Zr7SnNb2C4N6 in Cm, middle pair | SG4 (remark: doubtful: it includes the strain energy of another functional's geometry) | defect–defect interaction energy (negative if attractive) -0.135 eV
Al21Si2P10As9 in P1, close pair | PBEsol (remark: doubtful) | defect–defect interaction energy (negative if attractive) -0.565 eV
Ca6GaAu7 in R3, close pair | PBEsol (remark: doubtful: the cells may differ in a second way, such as a distortion that only some of them made, so their differences needn't come from the stated change) | defect–defect interaction energy (negative if attractive) -0.366 eV
Ag8Al7Sn in R-3m, middle pair | PET-OMAD-S (machine-learned potential) | defect–defect interaction energy (negative if attractive) -0.127 eV
Ga6Al2P2SiSb5 in Amm2, far pair | rMS-RPBEl (remark: doubtful: it includes the strain energy of another functional's geometry) | defect–defect interaction energy (negative if attractive) 0.092 eV
La6Sc3Pd2Ir10Sb9 in P2, far pair | r2SCAN (remark: doubtful) | defect–defect interaction energy (negative if attractive) 0.273 eV
Cs4LiNi5S8 in P1, middle pair | r2SCAN | defect–defect interaction energy (negative if attractive) -0.006 eV
Ta2Mo2SSe6I in Cm, middle pair | MS0 (remark: doubtful: it includes the strain energy of another functional's geometry) | defect–defect interaction energy (negative if attractive) 0.174 eV